GdScSb [P4/nmm] by r2SCAN+rVV10 -> ρ_calc 6.92 g/cm3, signed distance to the hull of all other phases (positive above) -42 meV/atom, cohesive energy 4.78 eV/atom, electronic DOS g(E_F) 0.52 per eV per atom
Cs2PdI3Cl [Amm2] by r2SCAN+rVV10 -> ρ_calc 4.20 g/cm3, signed distance to the hull of all other phases (positive above) 42 meV/atom, cohesive energy 2.93 eV/atom
Sr(NH3)2Cl2 [C2/m] by r2SCAN+rVV10 -> ρ_calc 1.91 g/cm3, signed distance to the hull of all other phases (positive above) -7 meV/atom, cohesive energy 3.63 eV/atom
Mn2NiAs [Cmcm] by DFT (r2SCAN) -> ρ_calc 7.03 g/cm3, cohesive energy 3.84 eV/atom, electronic DOS g(E_F) 0.23 per eV per atom
LuPaPt2 [Fm-3m] by DFT (r2SCAN) -> ρ_calc 15.76 g/cm3, cohesive energy 6.51 eV/atom, electronic DOS g(E_F) 1.391 per eV per atom
tetraiodogermane [I-43m] by r2SCAN+rVV10 -> ρ_calc 3.91 g/cm3, signed distance to the hull of all other phases (positive above) 46 meV/atom, cohesive energy 2.23 eV/atom; vs lab value: GeI4 (Pa-3): density = 4.416 g/cm³, cohesive energy = 1.92 eV per atom (heats of formation)
(C2H6SBr)2(TeBr6) [P-1] by r2SCAN+D4 -> ρ_calc 2.92 g/cm3, signed distance to the hull of all other phases (positive above) 19 meV/atom
monoclinic tricadmium tellurate by DFT (PBE) -> ρ_calc 7.10 g/cm3, signed distance to the hull of all other phases (positive above) -96 meV/atom, cohesive energy 3.41 eV/atom